First-principles data

PET-MAD-S 1.6 (machine-learned potential) predicts that SnZn3Te4 (Pm-3m, #221) (remark: doubtful: the cell and its end members may not have kept one structure) has an excess enthalpy over a mechanical mixture of Fm-3m SnTe and Fm-3m ZnTe of 34.73 meV/atom.
LDA (VWN) predicts that Sn3ZnTe4 (Pm-3m, #221) (remark: doubtful: it includes the strain energy of another functional's geometry) has an excess enthalpy over a mechanical mixture of Fm-3m SnTe and Fm-3m ZnTe of 42.76 meV/atom.